Computed values

HSE06 hybrid DFT predicts that interstitial O near the interface of amorphous Al2O3 on amorphous In3GaZn2O8 (2.9 Å into the amorphous Al2O3 from interface 2, bonded to 2 Al + 1 In at charge +2, bonded to 2 Al + 1 Zn at charge -2) (remark: one site in one model; the defect moves or rebonds away from this site) has a spin-only total magnetic moment of the supercell, charge state 0 of 0.00 μB, a minimum bond length at the O atom (O–Al bond), charge state 0 of 1.736 angstrom and an IAO charge on the oxygen atom (q = 0) of -0.87 e.
rev-vdW-DF2 gives chd adsorbed on Ru(0001) precovered with 1.3 PhEt per nm² (1.59 nm² cell, PhEt: ethylbenzene, chd: 1,3-cyclohexadiene) (remark: this method missed its lab check on clean surfaces) a surface binding energy of the adsorbate, Eb (negative if bound) of -2.02 eV.